Within r²SCAN with HSE06 band edges, an As antisite on the S site in Al$_{5}$As$_{3}$S$_{3}$ (Pmm2) (site 2h at 0.5 0.34 0.27) is found to have a transition level above valence band (0/-1) of 0.85 eV and a transition level below conduction band (0/-1) of 1.45 eV.
Within DFT (r2SCAN), a Ca–Ti defect pair (Ca$_{Hf}$–Ti$_{Hf}$) in monoclinic HfO$_{2}$ (remark: the host may rearrange around Ca_Hf–Ti_Hf(0)) is found to have a transition level above valence band (0/-2) of 0.46 eV.
Within r²SCAN with HSE06 band edges, the O self-interstitial in ordered Sr$_{0.2}$Ca$_{0.8}$O (C2/m) is found to have a transition level above valence band (+1/0) of 0.38 eV, a transition level below conduction band (+1/0) of 4.78 eV, a transition level above valence band (0/-2) of 3.20 eV and a transition level below conduction band (0/-2) of 1.96 eV.
C on the O site in Te$_{4}$O$_{9}$ (R-3) (site 18f at 0.03 0.77 0.55) was studied in DD-RSH-CAM, where its transition level above valence band (+1/0) equals 3.11 eV and its transition level below conduction band (+1/0) equals 1.34 eV.
Within hybrid DFT (HSE06), a Re–Se defect pair (Re$_{Mo}$–Se$_{S}$) in 2H-MoS$_{2}$ is found to have a transition level above valence band (+1/0) of 1.00 eV, a transition level below conduction band (+1/0) of 0.43 eV, a transition level above valence band (0/-1) of 1.42 eV and a transition level below conduction band (0/-1) of 0.02 eV.
La on the Ba site in Ba$_{2}$YGaTe$_{5}$ (Cmc2$_{1}$) (site 4a at 0 0.13 0.36) was studied in hybrid DFT (HSE06), where its transition level above valence band (+1/0) equals 1.06 eV and its transition level below conduction band (+1/0) equals 0.02 eV.
A vacant O site in BaBi$_{2}$O$_{6}$ (P-31m) was studied in DD-RSH-CAM, where its transition level above valence band (+2/+1) equals 2.79 eV, its transition level below conduction band (+2/+1) equals 1.40 eV, its transition level above valence band (+1/0) equals 3.18 eV, its transition level below conduction band (+1/0) equals 1.01 eV, its transition level above valence band (0/-1) equals 3.39 eV and its transition level below conduction band (0/-1) equals 0.80 eV.
Within r²SCAN with HSE06 band edges, F on the S site in Cu$_{6}$SnWS$_{8}$ (F-43m) (site 16e at 0.38 0.38 0.38) is found to have a transition level above valence band (+1/-1) of 1.13 eV and a transition level below conduction band (+1/-1) of 0.47 eV.
Within r²SCAN with HSE06 band edges, Al on Hf's site in HfZrO4 (P-4m2) (remark: further charges may be stable) is found to have a transition level above valence band (+1/-1) of 1.27 eV and a transition level below conduction band (+1/-1) of 4.69 eV.
Within r²SCAN with HSE06 band edges, Tm on the Zn site in ZnO (F-43m) (remark: further charges may be stable; 4f levels left out) is found to have a transition level above valence band (+1/0) of 2.37 eV and a transition level below conduction band (+1/0) of 0.03 eV.
Within DD-RSH-CAM, Cu on Ga's site in chalcopyrite CuGaSe2 (I-42d) is found to have a transition level above valence band (-1/-2) of 1.58 eV and a transition level below conduction band (-1/-2) of 0.43 eV.
Within hybrid DFT (HSE06), Al on the Mg site in ordered Mg$_{0.8}$Zn$_{0.2}$O (C2/m) (site 4i at 0.2 0 0.8) is found to have a transition level above valence band (+1/0) of 5.36 eV and a transition level below conduction band (+1/0) of 0.04 eV.